Relaxed structures from a DFT study of B on Si's site next to vanadium (V, which isn't a vacancy) on Si's site in SiC (P63mc); 4H polytype, on the Si site with 4 C at 1.89 to 1.90 Å and the Si site with 4 C at 1.88 to 1.89 Å

They can include metastable forms, forms that only their symmetry keeps from distorting, and reference structures, such as a clean host or a free molecule. Many lattices were held, and may come from another functional. Learned potentials proposed many of the starting structures, and made any amorphous part.

A supercell with the defect (1 B, 80 C, 78 Si and 1 V atoms), relaxed in r2SCAN:
160
Lattice="-6.1558 10.6622 0 7.6948 -2.6655 -10.0772 -12.3116 -5.3311 0" pbc="T T T"
Si -3.079 -5.331 -10.075
Si 0.002 -5.303 -10.067
Si -4.617 -2.669 -10.075
Si -1.535 -2.664 -10.074
Si -6.168 -0.01 -10.069
Si -3.053 -0.014 -10.069
Si -7.709 2.659 -10.069
C -6.154 -5.33 -8.189
C -3.079 -5.329 -8.188
C -7.694 -2.666 -8.189
C -4.617 -2.667 -8.188
C -1.539 -2.665 -8.186
C 1.54 -2.664 -8.189
C 4.619 -2.662 -8.188
C -9.234 0.001 -8.189
C -6.153 -0.003 -8.185
C -3.077 -0.006 -8.185
C 0.002 0 -8.19
C 3.082 0 -8.187
C -10.773 2.667 -8.188
C -7.697 2.67 -8.186
C -4.613 2.67 -8.203
C -1.541 2.668 -8.205
C 1.54 2.666 -8.191
C -6.16 5.337 -8.184
C -3.077 5.33 -8.204
C 0 5.332 -8.19
Si -4.618 -6.217 -7.552
Si -6.154 -3.556 -7.552
Si 0 -3.547 -7.551
Si -7.698 -0.891 -7.555
Si -1.534 -0.891 -7.552
Si 1.543 -0.887 -7.556
Si -9.238 1.776 -7.555
Si -6.166 1.772 -7.565
Si -3.063 1.77 -7.567
Si 0.001 1.778 -7.564
Si 3.078 1.777 -7.557
Si -1.54 4.443 -7.564
Si 1.537 4.442 -7.558
Si -4.615 4.462 -7.565
Si -3.076 7.11 -7.562
Si -0.001 7.109 -7.557
Si -3.08 -3.555 -7.549
Si -4.616 -0.899 -7.545
Si 4.623 -0.884 -7.549
Si -7.703 4.449 -7.545
C -9.234 -3.552 -5.663
C -6.155 -3.554 -5.661
C -3.079 -3.554 -5.66
C -10.774 -0.888 -5.663
C -7.695 -0.888 -5.663
C -1.537 -0.889 -5.661
C 1.543 -0.886 -5.66
C -12.311 1.777 -5.663
C -9.234 1.777 -5.663
C -6.156 1.777 -5.668
C -3.081 1.774 -5.67
C -0.002 1.778 -5.667
C -10.773 4.444 -5.661
C -4.62 4.444 -5.669
C -1.542 4.442 -5.668
C -6.155 7.111 -5.66
C -3.076 7.11 -5.664
C -7.682 -6.212 -5.65
C -4.618 -0.903 -5.649
C -7.707 4.45 -5.649
Si -9.225 -5.329 -5.037
Si -6.135 -5.319 -5.005
Si -7.691 -2.666 -5.04
Si -4.616 -2.69 -4.999
Si -1.542 -2.667 -5.034
Si -9.233 0 -5.039
Si -6.153 -0.005 -5.036
Si -3.081 -0.008 -5.036
Si 0.002 0.001 -5.038
Si -13.846 2.672 -5.039
Si -10.771 2.669 -5.041
Si -7.698 2.671 -5.036
Si -4.618 2.666 -5.043
Si -1.541 2.665 -5.043
Si 1.539 2.666 -5.04
Si -9.254 5.345 -4.999
Si -6.164 5.333 -5.035
Si -3.078 5.333 -5.041
Si -0.001 5.331 -5.041
Si -4.615 7.999 -5.038
C -10.772 -2.666 -3.15
C -7.694 -2.662 -3.152
C -12.313 -0.001 -3.151
C -9.234 -0.001 -3.15
C -10.769 2.663 -3.153
C -4.619 2.664 -3.154
C -1.543 2.659 -3.153
C -3.081 5.335 -3.152
C -9.213 -5.327 -3.145
C -4.617 -2.78 -3.11
C -6.151 -0.013 -3.149
C -3.084 -0.019 -3.149
C 0.007 -0.001 -3.15
C -13.838 2.68 -3.147
C -7.704 2.675 -3.15
C -6.174 5.334 -3.148
C -12.211 5.388 -3.105
C -9.332 5.386 -3.109
C -7.693 7.996 -3.149
C -4.613 7.999 -3.149
B -10.759 6.226 -2.57
Si -10.763 -4.443 -2.52
Si -7.651 -4.435 -2.545
Si -12.313 -1.781 -2.521
Si -9.23 -1.778 -2.522
Si -6.13 -1.814 -2.525
Si -3.1 -1.819 -2.523
Si -13.847 0.895 -2.521
Si -10.772 0.89 -2.522
Si -7.693 0.888 -2.521
Si -4.616 0.881 -2.523
Si -1.542 0.877 -2.521
Si -15.382 3.557 -2.521
Si -12.284 3.586 -2.546
Si -9.252 3.592 -2.525
Si -6.161 3.556 -2.523
Si -3.079 3.554 -2.522
Si -7.741 6.22 -2.524
Si -4.627 6.22 -2.521
Si -6.158 8.882 -2.52
C -10.734 6.241 -0.75
C -10.774 -4.443 -0.623
C -12.312 -1.779 -0.625
C -9.236 -1.773 -0.624
C -6.157 -1.772 -0.626
C -13.851 0.885 -0.624
C -10.77 0.881 -0.624
C -7.693 0.888 -0.625
C -4.614 0.89 -0.626
C -1.539 0.886 -0.625
C -12.3 3.499 -0.64
C -9.229 3.548 -0.626
C -15.388 3.554 -0.622
C -6.153 3.553 -0.626
C -3.076 3.554 -0.626
C -7.694 6.221 -0.626
C -4.618 6.219 -0.625
C -13.89 6.254 -0.639
C -9.232 8.884 -0.625
C -6.156 8.884 -0.624
V -12.28 5.347 -0.09
Si -6.153 0.004 -0.003
Si -3.078 -0.001 -0.001
Si -7.689 2.664 -0.003
Si -4.615 2.665 0
Si -1.539 2.663 0
Si -9.235 5.328 -0.025
Si -6.158 5.33 -0.003
Si -3.081 5.328 0
Si -10.776 7.995 -0.025
Si -7.697 7.995 -0.002
Si -4.622 7.993 0
Si -6.159 10.66 0.001
